First-principles data

Formula	Symmetry	System	Method	Remark	Total spin moment m<sub>s</sub> of the cell [Bohr magnetons]	Maximum local spin moment [Bohr magnetons]
β-dibarium titanate	-	Br<sub>O</sub> (site 1 of 4), substituted fraction x = 1/16	r2SCAN	-	1	0.410
double perovskite Cs2NaSbCl6	Fm-3m	neutral Sb vacancy, 40-atom cell	LDA	doubtful	0.000	0.000
diarsenic triselenide	C2/m	Mn<sub>As</sub> (6-fold site), substituted fraction x = 1/12	r2SCAN	-	4	3.888
dimagnesium silicate	P-3m1	Bi<sub>Si</sub>, substituted fraction x = 1/6	r2SCAN	-	1	0.287
CuLa<sub>3</sub>O<sub>6</sub>	Cmc2<sub>1</sub>	Va<sub>O</sub>[0] (site 4 of 4), supercell of 40 atoms	r²SCAN+rVV10	-	6	0.891
AlGa<sub>2</sub>As<sub>2</sub>Sb	Pm	Va<sub>As</sub>[0] (site 2 of 4), supercell of 24 atoms	HSE06	doubtful	0.250	0.021
Cu<sub>2</sub>TeCl<sub>6</sub>	-	Va<sub>Te</sub>[0] in a sheet, supercell of 36 atoms	r2SCAN	-	4	0.415
Co3CdN	Pm-3m	O substituting for N, 25% O	HSE06	-	15.67	1.415
CuCoFe<sub>2</sub>N	P4/mmm	C<sub>N</sub>, substituted fraction x = 1/8	HISS	-	57.14	2.783
NiSr<sub>2</sub>PoO<sub>6</sub>	C2/m	N<sub>O</sub> (5-fold site), substituted fraction x = 1/18	r2SCAN	-	1	0.544
Mg3Cd2ZnS6	P3m1	neutral H interstitial, 48-atom cell	PBEsol	doubtful: the moment doesn't fit the electron count, so bands are partly filled on this k-mesh	0.778	0.044
3R-CuScO<sub>2</sub>	-	Hf<sub>Cu</sub>, substituted fraction x = 1/7	r2SCAN	-	1	0.195